Simulation summary

Q: What does HSE give for PdO2 in R-3m?
A: The calculated least direct gap is 3.01 eV and the calculated band gap with spin-orbit coupling is 2.67 eV.

Task: estimate the HSE result for Na3Er3ZrS8 in R-3m (remark: 4f levels left out).
Answer: calculated least direct gap 2.75 eV

Q: What does HSE give for Sr2AgBr5 in C2/c?
A: The calculated least direct gap is 3.60 eV and the calculated band gap with spin-orbit coupling is 3.56 eV.

Q: What does HSE give for Rb2KSbF6 in R3?
A: The calculated least direct gap is 5.92 eV, the calculated band gap with spin-orbit coupling is 5.85 eV and the calculated least direct gap with spin-orbit coupling is 5.87 eV.

Q: What does HSE give for CrP2 in Cmc21?
A: The calculated least direct gap is 0.41 eV, the calculated band gap with spin-orbit coupling is 0.25 eV and the calculated least direct gap with spin-orbit coupling is 0.39 eV.

Q: What does r2SCAN+rVV10 give for C4H12CuN10O2 in P21/c?
A: The calculated least direct gap is 1.55 eV.

Q: What does HSE give for BaAgScF6 in P-31c?
A: The calculated least direct gap is 5.23 eV and the calculated band gap with spin-orbit coupling is 5.14 eV.

Q: What does r2SCAN+rVV10 give for Cs3Rb3MgCl8 in R-3m?
A: The calculated least direct gap is 4.92 eV.

Q: What does r²SCAN give for RbK2SbF6 in R3?
A: The calculated least direct gap is 5.04 eV and the calculated band gap with spin-orbit coupling is 5.00 eV.

Q: What does HSE give for AgSnAsSe3 in P21/m?
A: The calculated least direct gap is 0.97 eV, the calculated band gap with spin-orbit coupling is 0.81 eV and the calculated least direct gap with spin-orbit coupling is 0.95 eV.

Q: What does HSE give for AgCuPtO4 in C2/m?
A: The calculated least direct gap is 0.82 eV.

Task: estimate the r2SCAN+rVV10 result for RbGeBr2F in P21/m.
Answer: calculated least direct gap 3.93 eV

Task: estimate the HSE result for Na4Ni5(PO4)2(P2O7)2 in P21/c.
Answer: calculated least direct gap 5.19 eV

Q: What does HSE give for BiMgMnO6 in P-1?
A: The calculated least direct gap is 1.33 eV and the calculated band gap with spin-orbit coupling is 1.29 eV.

Q: What does GW (G₀W₀@r2SCAN) give for monoclinic Bi4Ti3O12?
A: The calculated least direct gap is 4.15 eV, the quasiparticle weight at valence top is 0.75, the quasiparticle weight at conduction bottom is 0.80, the calculated band gap with spin-orbit coupling is 3.89 eV and the calculated least direct gap with spin-orbit coupling is 4.01 eV.
When Bi4Ti3O12 (phase not stated) is measured, the band gap is 3.1 eV.

Q: What does HSE give for CsRbMoSe4 in P21/m?
A: The calculated least direct gap is 1.93 eV and the calculated band gap with spin-orbit coupling is 1.88 eV.